{"formula": "2×1-reconstructed (100) face of germanium with each row consisting of identically oriented OH–Ge–Ge–H dimers", "case": "band of the antisymmetric C-H stretch of CH3 bonded to Si (6 modes per cell) at the reacting site after the step O-H* + SiMe3(NMe2) → O-SiMe3* + HNMe2, cell covering 1.3 square nanometres", "xc": "rev-vdW-DF2", "remark": "the product may have lower forms", "intensity-weighted harmonic frequency ΣI_iω_i/ΣI_i [1/cm]": 3007}
{"formula": "F on O's site in amorphous In-Ga oxide (In:Ga = 3:1)", "case": "at an O site originally bonded to Ga at 1.85 Å, In at 2.17 Å, In at 2.31 Å, In at 2.32 Å, Fermi level at the conduction band minimum, against ½F2 and ½O2", "xc": "HISS", "remark": "a learned potential made the glass; not checked against measurements; one site in one model", "E_form, charge state +1 [eV]": -0.26}
{"formula": "gaseous CrCp", "case": "name: (cyclopentadienyl)chromium", "xc": "CCSD(T)//ωB97X-D3(BJ)", "remark": "not checked against measurements", "electron affinity (vertical) [eV]": 0.94, "adiabatic electron affinity (AEA) [eV]": 0.97, "first VDE of the corresponding monoanion [eV]": 1.12}
{"formula": "amorphous In-Ga-Zn-O (In:Ga:Zn = 3:1:1)", "case": "O atom (bonded to 2 In and 1 Ga; to 3 In and 1 Ga without the defect; 2.81 Å from the defect) at interstitial H (charge -1; as H on metal; nearest metals In at 2.0 Å, In at 2.0 Å, In at 2.8 Å, In at 2.9 Å and In at 3.0 Å)", "xc": "r2SCAN", "remark": "such values missed their lab check; a learned potential made the glass; usually not the lowest form at this charge; includes a lasting rearrangement of the glass", "C_Q (e²qQ/h) of ¹⁷O [MHz]": -1.66, "quadrupolar asymmetry": 0.69}
{"formula": "alpha-quartz silicon(IV) oxide", "sg": "P3₂21", "case": "oxygen–silicon divacancy, charge 0, atom: Si with 4 O at 1.61 to 1.69 Å, 1.4 Å from the defect", "xc": "r2SCAN", "remark": "the pair came apart as it relaxed", "Si Bader charge q (ground state) [e]": 3.21, "Bader charge difference Δq of Si (defective minus pristine crystal) [e]": -0.02}
{"formula": "gas-phase dissociative electron attachment e⁻ + GeMe3(NHMe) → GeMe2(NHMe) + CH3⁻", "xc": "B2GP-PLYP-D3(BJ)//ωB97X-D3(BJ)", "remark": "not checked against measurements", "0 K thermochemical limit for the reaction [eV]": 3.31}
{"formula": "am-In₂O₃", "case": "In atom (bonded to 5 O; 2.60 Å from the defect) at interstitial H (charge -1; as a hydroxyl; nearest metals In at 2.6 Å, In at 2.7 Å, In at 3.0 Å, In at 3.2 Å and In at 3.2 Å)", "xc": "LAK on r2SCAN geometries", "remark": "such values missed their lab check, which had only other elements; a learned potential made the glass; it may ionize in a larger cell; metals trap two of the electrons, and in HSE06 such forms are almost never as stable as charge +1; includes a lasting rearrangement of the glass", "¹¹⁵In nuclear quadrupole coupling constant (C_Q) [MHz]": 252}
{"formula": "the gas-phase dissociation AlMeCl⁺ → AlMe⁺ + Cl", "xc": "ωB97M-V//ωB97X-D3(BJ)", "remark": "not checked against measurements", "dissociation energy D_0 [eV]": 4.42}
{"formula": "F-terminated α-Al₂O₃(0001) (10.2 F/nm²)", "case": "reaction Al(C2H5)2* + F* + C2H6(g) → Al(C2H5)3* + HF(g) at a top Al atom (originally bonded to 3 F and 3 O), on a reconstructed surface, cell area 1.37 nm²", "xc": "RPBE//r2SCAN+rVV10", "remark": "not checked against measurements; a state may be metastable; the starting site has a lower form; the surface has many rebuilt forms, and lower ones may exist", "energy change on ligand uptake [eV]": 2.74}
{"formula": "polar orthorhombic (Pca21) ZrO₂ with Fe on 6.25% of the cation sites and compensating vacancies on 1.56% of the O sites", "case": "no applied stress, one quasirandom Zr₃₀Fe₂O₆₃ supercell, single-domain homogeneous reversal by way of the T phase (P4_2/nmc)", "xc": "r2SCAN+rVV10", "remark": "this method missed its lab check; real films switch at far lower fields", "theoretical intrinsic coercivity from the steepest slope of the polarization-reversal path, forward [MV/cm]": 6.7, "intrinsic coercive field for backward switching, from the steepest slope of the energy path [MV/cm]": 4.6}
{"formula": "amorphous In-Ga-Zn-O (In:Ga:Zn = 5:1:6)", "case": "Ga atom (with a share of the trapped electrons; neighbours O at 1.82, 1.91, 2.02 and 2.03 Å; nearest metal In at 2.85 Å; 1.67 Å from the defect) at an O vacancy (charge 0; the missing O was bonded to 1 In, 1 Ga and 2 Zn; nearest metals Ga at 1.7 Å, In at 1.8 Å, Zn at 1.9 Å, Zn at 2.8 Å and Zn at 2.9 Å)", "xc": "r2SCAN", "remark": "such values missed their lab check; a learned potential made the glass", "⁷¹Ga quadrupole coupling constant (C_Q) [MHz]": -10.2, "quadrupolar asymmetry": 0.53}
{"formula": "amorphous In-Ga-Zn-O (In:Ga:Zn = 1:1:2)", "case": "Ga atom (neighbours O at 1.83, 1.84 and 1.92 Å; H at 1.60 Å; nearest metal Ga at 2.97 Å; 1.6 Å from the defect) at an O vacancy holding one H (charge +1; as H on metal; the missing O was bonded to 1 In, 1 Ga and 1 Zn; nearest metals Ga at 1.6 Å, In at 2.1 Å, Zn at 2.4 Å, Zn at 3.2 Å and Zn at 3.3 Å)", "xc": "r2SCAN ΔSCF", "remark": "not checked against measurements; a learned potential made the glass; without the cell's charged background, about 0.2 eV higher per unit of positive charge", "Ga 2p core-level binding energy shift relative to the Ga average in the defect-free film [eV]": 0.27}
{"formula": "amorphous InGaZnO4 of low density (5.24 g/cm³)", "case": "Ga atom (bonded to 5 O; 3.62 Å from the defect) at an O vacancy holding one H (charge -1; as H on metal; the missing O was bonded to 1 Ga and 2 Zn; nearest metals Zn at 1.6 Å, Ga at 1.7 Å, Zn at 2.1 Å, Zn at 2.8 Å and Zn at 3.7 Å)", "xc": "r2SCAN", "remark": "such values missed their lab check; a learned potential made the glass; it may ionize in a larger cell; metals trap two of the electrons, and in HSE06 such forms are almost never as stable as charge +1", "⁷¹Ga quadrupole coupling constant (C_Q) [MHz]": -10.2, "quadrupolar asymmetry": 0.64}
{"formula": "elemental ruthenium", "sg": "P6₃/mmc", "case": "H in an interstitial position, periodic simulation cell of 96 sites", "xc": "r2SCAN", "q_Bader(H) [e]": -0.20, "minimum H-Ru distance [Å]": 1.93, "CN(H)": 6, "relaxation volume ΔV_rel [Å³]": 2.2, "lowest eigenvalue of the elastic dipole tensor [eV]": 4.6, "second-highest elastic dipole eigenvalue [eV]": 4.6}
{"formula": "Si(001)-(2×1):H surface (termination intact outside the sites involved)", "case": "band of the rock of GeH3 bonded to Ge (2 modes per cell) at the reacting site before the step GeH3* → GeH* + H2(g) (at the two atoms of one dimer (Ge-GeH3 and Ge-H)), cell covering 2.4 square nanometres", "xc": "rev-vdW-DF2", "intensity-weighted harmonic frequency ΣI_iω_i/ΣI_i [1/cm]": 438}
{"formula": "SiF₃CH₃(ads) → SiF₂CH₃(ads) + F(ads) on Si-terminated CoSi₂(111)", "xc": "harmonic transition-state theory on RPBE//rev-vdW-DF2", "300 °C reverse rate constant per site at unit coverages, log10(k/s⁻¹)": 1.8, "log10 of the fraction of gas-phase collisions with the surface that lead to reaction at 300 °C": -17.0}
{"formula": "HCl adsorbed on the clean IrO₂(110) surface", "case": "undissociated, 0.83 molecules/nm²", "xc": "r2SCAN+rVV10", "remark": "this method missed its lab check; the search probably missed a loosely bound state; distant slab atoms move, so it may depend on the cell's size; the thin slab distorts; at best metastable, as a reacted form is lower in r2SCAN+rVV10; a bond of the surface opens", "E_slab+ads − E_slab − E_ads,free [eV]": 3.26}
{"formula": "beta-ZrF₄ (100)", "case": "reaction Zr(CH3)2* + F* + Al(CH3)3(g) → Zr(CH3)3* + AlF(CH3)2(g) at a top Zr atom (originally bonded to 6 F), simulation cell with a 1.54 nm² cross-section parallel to the surface", "xc": "RPBE//r2SCAN+rVV10", "remark": "not checked against measurements", "energy change on ligand uptake [eV]": 1.15}
{"formula": "splitting of adsorbed CH₂CCH into adsorbed CHCCH and one hydrogen adatom on the silicon-terminated (101̄1) plane of hexagonal MoSi₂", "xc": "rev-vdW-DF2", "remark": "this method missed its lab check", "energy barrier for the surface reaction from the adsorbed initial state [eV]": 0.72}
{"formula": "gas-phase dissociative ionization e⁻ + HiPr-fmd → (CH3)2CHNCHNH⁺ (rearranged) + iPr + 2 e⁻", "case": "parent molecule: N,N'-diisopropylformamidine", "xc": "B2GP-PLYP-D3(BJ)//ωB97X-D3(BJ)", "remark": "this method's mean absolute error is over its lab check's limit", "0 K thermochemical limit for the reaction [eV]": 9.15}
{"formula": "Si–Si bond cleavage in the silicon cluster model Si(SiH₃)(OH)₂-SiH₃ by HF with HCl in aqueous solution", "case": "extra explicit H2O: 3, etchant: 1 mol/L, preassociated, mechanism: associative", "xc": "ωB97M-V/C-PCM//B3LYP-D4", "remark": "this method missed its lab check; the change with temperature is unreliable", "decadic logarithm of the Eyring–Polanyi rate per bond in s⁻¹ at 80 °C with the pre-formed etchant complex at 1 mol dm⁻³": -3.8}
{"formula": "LiZnGe", "sg": "P-6m2", "case": "r2SCAN structure", "xc": "HSE06", "(ρ₀λ)_a, constant mean free path [×10⁻¹⁶ Ω m²]": 20.2, "ρ₀λ product along c (constant mean free path approximation) [×10⁻¹⁶ Ω m²]": 52.1, "resistivity-mean free path product ρλ in the constant-λ approximation (from the orientationally averaged conductivity) [×10⁻¹⁶ Ω m²]": 25.4}
{"formula": "zinc-blende aluminium arsenide", "case": "Mg in an interstitial position, defect charge +2, conc. 1E20 cm-3, temp. 300 K, relaxation-time approx., w/o free-carrier scattering", "xc": "PBEsol (partly with r2SCAN force constants) + T-matrix and Boltzmann transport", "remark": "the same calculation in r2SCAN missed its lab check on dopants that give free carriers; the defect's scattering is probably a little low", "phonon frequency f_50 at 50% of the accumulated κph [THz]": 1.5, "phonon MFP at 50% thermal conductivity accumulation [nm]": 560}
{"formula": "(111) superlattice composed of the perovskites SrTiO₃ and CaZrO₃", "case": "3 and 1 cation planes in turn, stress-free, space group R3, pseudocubic axes a ≤ b ≤ c", "xc": "PBEsol on r2SCAN+rVV10 geometries", "remark": "not checked against measurements", "mean Born dynamical charge of oxygen in the a direction [e]": -3.01, "⟨Z*bb⟩ of O [e]": -3.01, "Born effective charge along c averaged over all O ions [e]": -3.01}
{"formula": "adsorbed AlH₂I on Mo(110)", "xc": "r2SCAN+rVV10//rev-vdW-DF2", "remark": "the same calculation in rev-vdW-DF2 missed its lab check on binding energies; a bond is so stretched that an adsorbate may be little more than its pieces", "ΔG of adsorption at 200 °C and a pressure of 10 Pa, harmonic adsorbate model [eV]": -2.83, "ΔG of adsorption at 300 °C and a pressure of 10 Pa, harmonic adsorbate model [eV]": -2.58, "ΔG of adsorption at 400 °C and a pressure of 10 Pa, harmonic adsorbate model [eV]": -2.33}
{"formula": "reaction MoOCl₂(g) + e⁻ → MoCl₂⁺(g) + O⁻(g) + e⁻", "xc": "PBE0-D3(BJ)//ωB97X-D3(BJ)", "remark": "not checked against measurements", "0 K thermochemical limit for the reaction [eV]": 13.71}
{"formula": "gaseous Se(NMe2)2⁻", "case": "doublet, anion of: bis(dimethylamido)selenium", "xc": "ωB97X-D3(BJ)", "remark": "the ion is at best metastable", "Se–N distance (center to ligand) [Å]": 2.060, "N–Se–N angle [deg]": 153}
{"formula": "gas-phase reaction Ir(acac)(cod) → Ir(acac) + cod", "case": "acac: acetylacetonato, cod: 1,5-cyclooctadiene", "xc": "PBE0-D3(BJ)", "remark": "not checked against measurements", "bond strength as the dissociation enthalpy at T = 298 K [kJ/mol]": 491.6, "ΔS(298 K, 1 bar) for the reaction [J/(mol K)]": 214}
{"formula": "dissociative attachment process e + CHF₂OCH₃ → F⁻ + CH₃OCHF in the gas phase", "case": "parent molecule: difluoromethyl methyl ether", "xc": "CCSD(T)//ωB97X-D3(BJ)", "remark": "not checked against measurements", "0 K thermochemical limit for the reaction [eV]": 1.98}
{"formula": "Al2Sc", "sg": "Fd-3m", "case": "0.2 at.% excess Sc", "xc": "r2SCAN + dilute-defect thermodynamics", "remark": "this method missed its lab check on diffusion in compounds; a lower path may exist", "Q_eff (300 °C, Al interstitial, formation + migration) [eV]": 4.70, "Q_eff (300 °C, Sc interstitial, formation + migration) [eV]": 4.35}
{"formula": "gaseous Mn(OAc)⁻", "case": "anion of: (acetato)manganese", "xc": "ωB97M-V//ωB97X-D3(BJ)", "lowest-energy spin multiplicity": 6}
{"formula": "adsorbed iridium cluster of 5 atoms on single-layer MoSe₂", "case": "unreacted on the surface", "xc": "PBEsol", "remark": "the same calculation in r2SCAN+rVV10 missed its lab check", "energy of the heaped or upright form less the flat-lying form [eV]": -1.62}